Computed values

## 4H-SiC (space group P63mc), La on Si's site, 4H polytype, quasi-cubic (k) Si site, neutral, 1 unpaired electron
DFT (PBEsol) results
remark: from a small supercell, whose images affect the defect strongly
nearest-neighbor La–C distance: 2.27 Å
d(La–C) for the 2nd–4th nearest C atoms: 2.30 Å